Relaxed structures from a DFT study of these cases:
- C on O's site with added H near the interface of amorphous HfO2 on amorphous InGa3Zn2O8
- C on O's site near the interface of amorphous HfO2 on amorphous InGa3Zn2O8

They can include metastable forms and reference structures, such as a clean host or a free molecule. Learned potentials proposed many of the starting structures, and made any amorphous part.

A periodic cell (CGa30Hf40In10O159Zn20, charge +6), relaxed in r2SCAN:
260
Lattice="11 0 0 0 11 0 0 0 25.96" pbc="T T T"
O 6.404 8.356 0.024
Ga 0.902 4.899 0.245
O 0.62 1.343 0.354
Ga 1.899 9.329 0.553
O 4.409 10.864 0.635
O 4.666 5.71 0.715
Zn 4.982 1.757 0.942
O 3.485 8.374 0.927
In 9.723 2.45 0.993
O 10.366 5.855 1
O 0.525 8.127 1.014
O 7.827 9.901 1.37
O 1.948 5.661 1.639
Zn 7.422 0.779 1.74
Zn 7.181 7.938 1.789
In 9.914 9.805 1.805
O 7.293 5.778 1.852
O 1.177 10.381 1.928
O 3.273 1.888 1.964
Zn 2.786 3.783 2.002
Ga 1.48 1.296 2.054
O 6.457 2.514 2.071
Zn 5.914 4.397 2.114
Ga 4.575 9.737 2.103
O 9.452 0.88 2.422
O 0.903 3.132 2.384
In 3.686 6.655 2.41
Ga 0.673 6.826 2.403
O 9.057 7.665 2.458
O 9.118 3.714 2.565
Ga 9.082 5.6 2.591
O 5.369 8.093 2.773
O 5.814 0.079 2.931
O 4.222 4.546 3.112
O 1.869 7.85 3.447
O 3.452 10.157 3.524
Zn 4.092 1.05 3.576
Zn 7.791 2.819 3.6
O 10.779 5.762 3.608
Ga 1.567 9.791 3.753
Ga 0.387 4.034 3.92
O 10.376 9.666 3.932
O 1.274 0.785 4.002
In 10.161 0.776 4.433
Ga 6.769 10.763 4.432
In 9.021 8.093 4.503
O 8.532 5.821 4.647
O 3.884 6.605 4.586
Ga 5.533 7.946 4.622
O 7.152 9.018 4.666
O 6.539 3.542 4.839
O 8.078 1.037 4.918
Ga 3.695 4.591 4.907
O 3.678 2.274 4.986
O 10.411 2.878 4.976
O 1.864 4.488 5.035
Ga 2.716 7.806 5.359
Ga 7.001 5.124 5.502
O 1.702 9.345 5.594
O 6.25 6.718 5.716
O 5.817 0.34 5.901
In 1.998 1.395 5.886
Zn 5.263 2.563 6.003
O 4.491 8.649 6.099
Ga 9.435 5.832 6.382
O 9.78 7.619 6.36
O 10.854 0.715 6.504
O 4.5 4.391 6.613
Zn 0.429 8.417 6.73
Ga 7.652 1.146 6.772
Ga 10.529 2.858 6.835
Ga 4.637 10.317 6.844
Zn 1.542 4.912 6.916
O 1.967 7.036 6.942
O 10.623 4.735 7.148
O 3.058 0.164 7.243
O 7.864 5.19 7.17
O 1.341 2.724 7.369
Zn 5.636 7.337 7.365
O 6.33 2.2 7.576
O 8.957 2.297 7.62
O 8.339 10.567 7.59
Ga 10.148 10.944 8.017
O 0.359 9.543 8.339
In 7.606 3.706 8.511
Ga 4.309 4.451 8.488
Ga 2.042 10.282 8.512
O 5.466 10.313 8.524
Ga 2.733 7.072 8.644
O 7.081 7.839 8.629
O 2.513 4.967 8.652
O 4.513 6.602 8.735
Ga 7.211 9.63 8.77
Zn 5.385 1.367 9.069
Zn 1.854 2.261 9.158
O 3.065 8.903 9.231
O 3.889 2.686 9.331
O 5.901 4.58 9.459
O 10.291 0.705 9.711
O 1.291 6.725 9.849
O 2.107 0.467 9.915
O 7.281 2.34 10.073
In 6.298 6.605 10.114
Ga 1.646 4.911 10.322
O 7.762 10.587 10.284
Ga 8.672 1.198 10.382
O 0.624 3.391 10.398
Ga 4.215 9.717 10.428
O 4.908 0.482 10.82
O 8.014 5.185 10.779
Ga 0.125 7.618 10.884
O 9.289 8.082 10.981
Zn 0.677 10.917 11.049
O 5.851 8.905 11.067
Zn 6.722 3.767 11.301
In 3.873 2.433 11.467
O 3.031 4.452 11.466
Ga 6.463 10.622 11.534
O 0.803 9.041 11.758
O 10.98 6.123 12.019
O 5.425 6.434 11.966
Ga 9.165 5.56 12.085
O 8.85 1.631 12.154
In 10.67 2.737 12.158
C 8.846 8.29 12.185
O 3.631 9.342 12.256
O 5.368 3.571 12.604
Ga 4.237 5.227 12.623
O 0.278 0.762 12.737
O 8.61 9.402 12.678
Ga 2.152 8.439 12.832
O 2.961 1.361 12.903
O 8.564 7.205 12.899
Zn 5.345 8.137 12.854
O 2.594 6.589 13.112
O 6.089 0.058 13.226
Zn 9.489 0.131 13.259
O 9.703 4.277 13.278
O 1.245 3.449 13.518
Zn 4.059 10.852 13.494
Hf 0.855 5.327 13.792
Hf 1.533 1.449 14.342
O 4.463 5.264 14.503
O 1.98 8.461 14.639
O 5.155 8.075 14.742
O 7.535 5.132 14.902
Zn 8.537 6.786 14.871
Hf 6.673 0.81 14.957
O 8.507 10.925 14.968
O 5.029 2.038 15.111
O 10.413 2.24 15.085
Hf 5.893 3.917 15.064
O 2.909 10.922 15.078
O 7.631 2.598 15.178
O 10.338 5.793 15.219
Hf 3.485 6.995 15.164
O 0.418 10.894 15.294
Hf 9.212 3.915 15.488
O 1.903 5.653 15.465
O 5.462 10.496 15.826
O 2.374 2.308 15.982
Hf 9.815 0.715 16.222
O 8.018 7.925 16.215
Hf 1.494 9.528 16.333
Hf 4.001 0.921 16.56
Hf 6.221 8.8 16.647
O 0.014 8.025 16.761
O 2.902 7.944 16.857
O 0.034 3.982 16.983
O 5.711 4.059 17.025
Hf 0.604 6.079 17.004
O 5.438 7.032 17.349
O 8.533 4.454 17.351
O 10.476 10.352 17.639
O 5.809 1.184 17.668
Hf 1.828 3.163 17.684
O 2.672 10.608 17.666
Hf 9.252 8.553 17.846
O 7.695 9.915 17.767
O 9.391 1.81 17.878
Hf 6.896 5.655 17.93
O 2.201 5.13 18.03
O 3.511 2.149 18.251
O 5.285 9.424 18.394
O 0.916 1.696 18.66
O 8.205 6.995 18.726
Hf 3.768 8.059 18.685
Hf 9.932 3.686 18.807
O 10.704 5.82 18.825
Hf 5.418 2.891 18.874
O 1.722 7.701 19.163
Hf 10.173 0.497 19.34
Hf 6.498 10.955 19.334
O 6.089 4.855 19.476
Hf 2.759 0.523 19.579
O 10.164 8.454 19.647
O 7.041 2.141 19.81
O 3.876 6.426 19.772
O 0.81 3.904 20.043
Hf 1.771 5.764 19.986
O 4.735 0.936 20.105
O 8.725 4.604 20.063
O 3.283 9.535 20.176
O 8.464 10.806 20.175
O 0.857 10.793 20.262
O 9.853 2.219 20.493
O 4.366 3.438 20.533
Hf 9.473 6.529 20.463
Hf 0.971 8.812 20.721
O 6.247 9.822 21.087
O 2.414 1.767 21.202
Hf 4.775 5.31 21.312
O 0.416 6.773 21.328
Hf 7.736 3.272 21.37
O 8.126 7.702 21.376
Hf 0.595 2.45 21.558
O 2.659 5.537 21.78
Hf 8.197 9.649 21.903
O 6.696 4.888 22.027
Hf 4.457 9.076 21.958
O 10.379 9.471 22.049
Hf 4.316 2.053 22.099
O 5.372 7.197 22.075
O 2.385 8.387 22.205
O 9.169 5.599 22.382
O 6.337 2.153 22.516
O 4.214 10.998 22.555
O 8.79 2.845 23.035
O 4.308 4.003 22.976
Hf 7.312 6.661 22.974
O 0.576 3.606 23.125
O 0.488 1.018 23.224
Hf 1.715 6.727 23.162
O 8.768 10.788 23.546
O 7.344 8.68 23.57
Hf 10.779 10.203 23.842
Hf 9.681 4.462 23.969
O 4.365 8.947 24.05
O 3.247 1.775 24.102
O 0.462 8.226 24.081
Hf 7.207 2.17 24.438
O 3.211 6.334 24.428
O 5.925 5.945 24.507
O 0.388 5.819 24.569
Hf 3.968 10.886 24.59
O 6.133 0.314 24.674
Hf 1.329 2.227 24.676
O 8.646 6.423 24.712
Hf 4.249 4.467 24.882
O 1.957 10.316 24.971
O 8.157 3.854 25.243
Hf 7.575 9.979 25.194
O 5.536 2.983 25.419
Hf 4.748 7.46 25.36
O 10.782 3.527 25.526
Hf 10.274 7.372 25.466
O 9.686 9.404 25.541
O 2.434 3.829 25.683
O 8.295 1.167 25.863
Zn 7.295 5.459 25.903

A periodic cell (CGa30Hf40In10O159Zn20, charge +6), relaxed in HSE06:
260
Lattice="11 0 0 0 11 0 0 0 25.96" pbc="T T T"
O 6.403 8.348 0.023
Ga 0.943 4.888 0.204
O 0.635 1.336 0.359
Ga 1.907 9.309 0.536
O 4.416 10.842 0.623
O 4.68 5.676 0.722
Zn 4.968 1.74 0.934
O 10.387 5.832 0.95
O 3.49 8.346 0.912
In 9.748 2.418 0.99
O 0.546 8.094 0.982
O 7.86 9.868 1.357
O 1.952 5.628 1.64
Zn 7.436 0.753 1.735
O 7.313 5.734 1.829
Zn 7.187 7.907 1.778
In 9.927 9.791 1.787
O 1.169 10.357 1.907
O 3.272 1.866 1.981
Ga 1.482 1.273 2.058
O 6.421 2.493 2.111
Zn 2.782 3.756 2.082
Zn 5.879 4.39 2.064
Ga 4.597 9.695 2.071
O 9.471 0.855 2.422
O 0.91 3.093 2.417
Ga 9.127 5.558 2.448
In 3.68 6.643 2.371
Ga 0.668 6.801 2.38
O 9.069 7.607 2.428
O 9.114 3.68 2.559
O 5.365 8.041 2.772
O 5.84 0.009 2.909
O 4.226 4.538 3.172
O 1.806 7.835 3.443
O 10.753 5.702 3.544
O 3.458 10.116 3.467
Zn 4.116 0.994 3.571
Zn 7.755 2.799 3.591
Ga 1.596 9.767 3.705
Ga 0.365 3.998 3.928
O 10.351 9.615 3.906
O 1.241 0.741 4.003
In 10.14 0.705 4.442
Ga 6.768 10.643 4.406
O 3.803 6.635 4.539
In 9.034 8.028 4.467
Ga 5.51 7.857 4.626
O 7.139 8.897 4.658
O 8.623 5.899 4.823
O 8.064 0.933 4.884
Ga 3.65 4.737 4.942
O 3.69 2.1 5.042
O 10.42 2.798 4.999
O 6.681 3.489 5.005
O 1.835 4.419 5.071
Ga 2.631 7.788 5.382
Ga 7.132 5.112 5.568
O 1.746 9.373 5.554
O 6.09 6.539 5.717
O 5.834 0.237 5.886
In 1.969 1.341 5.881
Zn 5.196 2.668 6.026
O 4.492 8.599 6.093
O 9.795 7.795 6.395
O 10.856 0.156 6.481
Ga 9.453 6.031 6.566
Zn 0.15 9.101 6.565
Ga 7.492 1.056 6.691
O 4.326 4.37 6.661
Ga 10.46 3.067 6.809
Ga 4.596 10.266 6.823
Zn 1.574 5.006 6.944
O 2.041 6.966 6.918
O 3.024 0.118 7.246
O 10.647 4.846 7.185
O 7.936 5.169 7.277
O 1.123 2.5 7.368
Zn 5.57 7.296 7.365
O 9.026 2.14 7.536
O 6.298 2.163 7.585
O 8.248 10.598 7.621
Ga 9.931 0.354 8.034
In 7.553 3.631 8.512
O 5.43 10.311 8.492
Ga 4.211 4.489 8.572
Ga 2.696 7.081 8.63
O 7.017 7.839 8.612
O 0.34 9.457 8.608
Ga 2.016 10.336 8.573
O 2.376 4.888 8.766
O 4.451 6.552 8.758
Ga 7.157 9.632 8.782
Zn 5.184 1.308 8.981
Zn 1.765 2.446 9.191
O 3.058 8.934 9.217
O 3.849 2.703 9.342
O 5.885 4.568 9.442
O 10.245 0.753 9.78
O 1.258 6.864 9.782
O 2.074 0.593 9.877
O 7.396 2.408 10.128
In 6.321 6.567 10.098
Ga 0.215 8.306 10.101
O 7.728 10.587 10.3
Ga 8.651 1.175 10.538
O 0.541 3.414 10.459
Ga 1.45 5.06 10.501
Ga 4.176 9.668 10.459
O 4.833 0.464 10.783
O 8.027 5.248 10.784
O 9.492 7.923 10.854
O 5.826 8.902 11.04
Zn 0.772 0.087 11.129
Zn 6.768 3.82 11.335
In 3.826 2.468 11.466
O 2.977 4.468 11.477
Ga 6.378 10.638 11.478
O 0.842 9.149 11.597
Ga 9.379 5.619 11.894
O 0.231 5.826 11.877
O 5.42 6.426 11.931
C 9.166 8.261 12.066
In 10.607 2.788 12.23
O 3.593 9.287 12.249
O 8.815 1.599 12.291
O 9.038 9.404 12.488
O 5.351 3.575 12.565
Ga 4.225 5.223 12.587
Ga 2.046 8.39 12.725
O 0.281 0.849 12.785
O 8.892 7.228 12.844
Zn 5.332 8.116 12.833
O 2.96 1.352 12.896
O 2.58 6.605 13.096
O 6.048 0.019 13.179
Zn 9.558 0.112 13.349
O 9.651 4.362 13.271
Zn 4.008 10.798 13.478
O 1.228 3.434 13.584
Hf 0.843 5.308 13.796
Hf 1.561 1.471 14.365
O 4.458 5.302 14.462
O 1.933 8.499 14.557
O 5.162 8.104 14.73
Hf 6.675 0.866 14.839
Zn 8.574 6.826 14.806
O 8.484 10.948 15.006
O 5.034 2.065 15.124
O 10.352 2.264 15.117
O 7.589 2.674 15.071
Hf 5.871 3.963 15.083
O 7.492 5.225 15.055
Hf 3.451 7.041 15.075
O 2.926 10.92 15.093
O 10.35 5.782 15.242
O 0.416 10.929 15.301
Hf 9.186 3.954 15.479
O 1.92 5.695 15.464
O 5.538 10.556 15.802
O 2.402 2.304 16.007
O 8.064 7.991 16.154
Hf 9.811 0.726 16.251
Hf 1.517 9.535 16.295
Hf 4.043 0.915 16.568
Hf 6.254 8.83 16.617
O 0.049 8.022 16.755
O 2.945 7.988 16.797
O 0.066 3.977 17.002
O 5.692 4.062 17.039
Hf 0.628 6.07 17.004
O 8.551 4.398 17.373
O 5.505 7.073 17.381
O 10.472 10.345 17.642
O 5.822 1.189 17.704
Hf 1.85 3.153 17.707
O 2.677 10.615 17.654
Hf 9.273 8.541 17.825
O 7.703 9.878 17.806
O 9.395 1.787 17.914
Hf 6.918 5.641 17.899
O 2.231 5.122 18.023
O 3.531 2.133 18.264
O 5.271 9.467 18.345
Hf 3.804 8.055 18.641
O 0.921 1.686 18.667
O 8.265 6.954 18.683
Hf 9.962 3.662 18.805
O 10.749 5.801 18.841
Hf 5.436 2.888 18.881
O 1.756 7.687 19.134
Hf 6.51 10.95 19.328
Hf 10.193 0.475 19.355
O 6.125 4.848 19.464
Hf 2.782 0.502 19.568
O 10.186 8.437 19.635
O 7.051 2.136 19.83
O 3.905 6.432 19.762
O 0.864 3.885 20.034
Hf 1.804 5.759 19.966
O 4.749 0.928 20.125
O 8.774 4.58 20.079
O 3.316 9.512 20.156
O 0.892 10.769 20.247
O 8.476 10.805 20.187
Hf 9.502 6.513 20.445
O 9.895 2.2 20.502
O 4.383 3.436 20.529
Hf 0.993 8.79 20.692
O 6.266 9.795 21.072
O 2.438 1.74 21.202
Hf 4.798 5.306 21.292
O 0.447 6.764 21.315
Hf 7.751 3.27 21.368
O 8.148 7.684 21.363
Hf 0.633 2.448 21.544
O 2.686 5.536 21.768
Hf 4.478 9.062 21.936
Hf 8.216 9.63 21.887
O 6.71 4.883 22.021
O 10.395 9.472 22.025
Hf 4.34 2.031 22.081
O 5.393 7.185 22.073
O 2.405 8.377 22.184
O 9.188 5.59 22.383
O 6.353 2.151 22.53
O 4.24 10.976 22.553
O 8.797 2.837 23.035
O 4.322 3.984 22.963
Hf 7.334 6.649 22.955
O 0.589 3.582 23.13
Hf 1.74 6.723 23.136
O 0.508 1.007 23.223
O 8.785 10.764 23.542
O 7.37 8.662 23.564
Hf 10.793 10.194 23.816
Hf 9.703 4.441 23.96
O 0.474 8.216 24.048
O 4.378 8.926 24.038
O 3.264 1.753 24.102
Hf 7.218 2.163 24.437
O 3.222 6.313 24.431
O 0.415 5.809 24.547
O 5.931 5.932 24.5
Hf 3.986 10.866 24.576
O 6.156 0.299 24.681
Hf 1.346 2.211 24.673
O 8.664 6.411 24.702
Hf 4.257 4.446 24.857
O 1.976 10.297 24.966
O 8.177 3.839 25.233
Hf 7.596 9.957 25.181
Hf 4.761 7.442 25.335
O 5.55 2.977 25.431
Hf 10.296 7.366 25.428
O 10.799 3.513 25.531
O 9.713 9.392 25.528
O 2.449 3.81 25.661
O 8.302 1.165 25.877
Zn 7.307 5.443 25.868

A periodic cell (CGa30Hf40In10O159Zn20, charge +6), relaxed in HSE06:
260
Lattice="11 0 0 0 11 0 0 0 25.96" pbc="T T T"
O 6.405 8.36 0.019
Ga 0.914 4.891 0.242
O 0.619 1.354 0.353
Ga 1.897 9.321 0.542
O 4.414 10.862 0.629
O 4.658 5.714 0.708
Zn 4.965 1.762 0.946
O 3.486 8.371 0.91
In 9.71 2.446 0.974
O 10.379 5.846 0.99
O 0.546 8.104 0.986
O 7.84 9.893 1.356
O 1.952 5.645 1.649
Zn 7.417 0.766 1.734
O 7.296 5.761 1.846
Zn 7.189 7.927 1.78
In 9.913 9.819 1.781
O 1.151 10.377 1.896
Ga 1.471 1.297 2.05
O 3.266 1.882 1.978
O 6.44 2.489 2.091
Zn 2.791 3.776 2.081
Ga 4.58 9.716 2.08
Zn 5.926 4.382 2.152
O 9.45 0.883 2.403
O 0.914 3.129 2.396
In 3.675 6.671 2.371
Ga 0.663 6.813 2.389
O 9.073 7.644 2.436
O 9.094 3.7 2.536
Ga 9.092 5.58 2.558
O 5.369 8.075 2.761
O 5.815 0.028 2.94
O 4.235 4.573 3.155
O 1.816 7.853 3.44
O 3.426 10.099 3.476
Zn 4.071 0.979 3.568
Zn 7.801 2.781 3.605
O 10.774 5.734 3.586
Ga 1.536 9.778 3.711
Ga 0.402 4.025 3.928
O 10.357 9.666 3.893
O 1.254 0.764 3.981
In 10.156 0.768 4.408
Ga 6.786 10.706 4.424
O 3.836 6.674 4.546
In 9.059 8.074 4.47
Ga 5.541 7.938 4.607
O 7.175 8.956 4.637
O 8.55 5.847 4.654
O 8.079 0.996 4.891
O 6.574 3.539 4.857
Ga 3.691 4.777 4.928
O 10.407 2.861 4.951
O 1.885 4.481 5.031
O 3.679 2.059 5.056
Ga 2.715 7.877 5.363
Ga 7.045 5.128 5.484
O 1.679 9.384 5.568
O 6.141 6.637 5.688
O 5.907 0.236 5.946
In 1.973 1.285 5.904
Zn 5.22 2.613 5.971
O 4.503 8.654 6.085
O 9.808 7.62 6.331
Ga 9.453 5.843 6.389
O 10.829 0.685 6.48
O 4.438 4.392 6.603
Ga 7.609 1.096 6.747
Zn 0.442 8.431 6.744
Ga 10.51 2.83 6.803
Zn 1.542 4.853 6.919
O 1.989 7.071 6.938
Ga 4.65 10.306 6.87
O 10.621 4.708 7.116
O 7.875 5.208 7.167
O 3.057 0.106 7.282
O 1.314 2.672 7.347
Zn 5.651 7.325 7.358
O 6.286 2.178 7.545
O 8.919 2.28 7.554
O 8.331 10.558 7.621
Ga 10.139 10.937 8.01
O 0.364 9.554 8.344
In 7.565 3.669 8.428
Ga 4.296 4.469 8.487
Ga 2.729 7.074 8.646
O 7.054 7.847 8.647
Ga 2.047 10.268 8.571
O 5.455 10.301 8.56
O 2.496 4.966 8.65
O 4.503 6.586 8.721
Ga 7.205 9.637 8.809
Zn 5.343 1.373 9.059
Zn 1.828 2.27 9.151
O 3.873 2.71 9.346
O 3.067 8.891 9.284
O 5.915 4.582 9.414
O 10.287 0.715 9.691
O 1.283 6.726 9.848
O 2.089 0.487 9.931
O 7.311 2.365 10.034
In 6.304 6.582 10.108
Ga 1.642 4.919 10.324
O 7.757 10.614 10.306
Ga 8.681 1.215 10.368
O 0.617 3.408 10.411
Ga 4.242 9.714 10.446
O 4.9 0.5 10.829
O 7.982 5.239 10.83
Ga 0.135 7.624 10.895
O 9.306 8.095 11.005
O 5.873 8.94 11.095
Zn 0.661 10.938 11.065
Zn 6.741 3.764 11.271
In 3.859 2.452 11.47
O 3.011 4.465 11.48
Ga 6.455 10.664 11.548
O 0.825 9.049 11.748
O 5.376 6.462 11.925
O 10.977 6.135 12.026
O 8.87 1.671 12.129
Ga 9.158 5.595 12.107
In 10.677 2.767 12.169
C 8.875 8.316 12.206
O 3.649 9.356 12.275
O 5.364 3.584 12.559
Ga 4.249 5.223 12.611
O 0.277 0.797 12.749
O 8.664 9.428 12.691
Ga 2.163 8.459 12.832
O 2.96 1.39 12.909
O 8.588 7.245 12.922
Zn 5.354 8.139 12.861
O 2.576 6.61 13.12
O 6.102 0.107 13.239
Zn 9.479 0.188 13.271
O 9.706 4.303 13.283
O 1.236 3.466 13.532
Zn 4.063 10.884 13.494
Hf 0.851 5.343 13.799
Hf 1.537 1.47 14.351
O 4.461 5.271 14.486
O 1.989 8.483 14.638
O 5.163 8.063 14.756
O 7.535 5.151 14.918
Zn 8.539 6.803 14.892
Hf 6.67 0.832 14.984
O 8.511 10.969 14.987
O 5.03 2.06 15.128
O 10.403 2.258 15.093
Hf 5.892 3.936 15.091
Hf 3.475 7.004 15.146
O 2.91 10.943 15.079
O 7.616 2.627 15.175
O 10.339 5.797 15.234
O 0.431 10.915 15.315
Hf 9.206 3.932 15.49
O 1.897 5.676 15.47
O 5.461 10.504 15.828
O 2.372 2.313 16
Hf 9.832 0.731 16.237
O 8.027 7.96 16.221
Hf 1.509 9.531 16.33
Hf 3.997 0.925 16.567
Hf 6.218 8.807 16.66
O 0.027 8.031 16.773
O 2.931 7.958 16.849
O 0.039 3.985 16.997
O 5.715 4.077 17.044
Hf 0.604 6.079 17.016
O 8.539 4.455 17.357
O 5.472 7.041 17.395
O 10.454 10.354 17.65
O 5.811 1.19 17.669
Hf 1.826 3.162 17.706
O 2.675 10.614 17.663
O 7.679 9.905 17.79
O 9.4 1.814 17.891
Hf 9.253 8.561 17.853
O 2.201 5.132 18.028
Hf 6.906 5.648 17.965
O 3.511 2.149 18.257
O 5.271 9.435 18.395
O 0.923 1.677 18.661
O 8.227 6.989 18.728
Hf 3.777 8.048 18.688
Hf 9.936 3.688 18.812
O 10.717 5.811 18.842
Hf 5.415 2.882 18.889
O 1.734 7.691 19.16
Hf 6.495 10.952 19.34
Hf 10.177 0.498 19.351
O 6.097 4.832 19.5
Hf 2.757 0.516 19.579
O 10.172 8.445 19.65
O 7.037 2.134 19.821
O 3.876 6.413 19.779
O 0.832 3.885 20.022
Hf 1.777 5.759 19.986
O 4.733 0.937 20.104
O 8.731 4.602 20.068
O 3.284 9.526 20.174
O 8.468 10.802 20.177
O 0.863 10.784 20.258
O 9.871 2.219 20.494
O 4.364 3.435 20.542
Hf 9.482 6.529 20.466
Hf 0.977 8.804 20.717
O 6.255 9.819 21.088
O 2.417 1.757 21.203
Hf 4.769 5.305 21.326
O 0.427 6.77 21.326
Hf 7.719 3.285 21.372
O 8.132 7.699 21.377
Hf 0.604 2.447 21.558
O 2.654 5.531 21.783
Hf 8.207 9.643 21.9
O 6.689 4.893 22.04
Hf 4.462 9.076 21.956
O 10.388 9.474 22.042
Hf 4.313 2.048 22.102
O 5.373 7.196 22.074
O 2.391 8.381 22.198
O 9.167 5.6 22.382
O 6.331 2.161 22.522
O 4.216 10.994 22.554
O 8.773 2.856 23.03
O 4.302 3.996 22.981
Hf 7.317 6.661 22.972
O 0.566 3.599 23.124
O 0.49 1.02 23.224
Hf 1.719 6.728 23.159
O 8.78 10.772 23.545
O 7.357 8.676 23.568
Hf 10.789 10.2 23.835
Hf 9.683 4.458 23.967
O 4.368 8.947 24.043
O 3.244 1.765 24.101
O 0.459 8.22 24.067
Hf 7.195 2.175 24.437
O 3.219 6.335 24.422
O 5.928 5.945 24.506
O 0.397 5.815 24.567
Hf 3.971 10.882 24.586
O 6.138 0.312 24.669
Hf 1.329 2.233 24.676
O 8.655 6.41 24.71
Hf 4.243 4.471 24.884
O 1.961 10.308 24.966
O 8.164 3.843 25.243
Hf 7.583 9.978 25.185
Hf 4.758 7.457 25.346
O 5.531 2.988 25.425
O 10.781 3.527 25.526
Hf 10.284 7.366 25.457
O 9.699 9.4 25.537
O 2.431 3.828 25.665
O 8.286 1.168 25.857
Zn 7.298 5.447 25.895
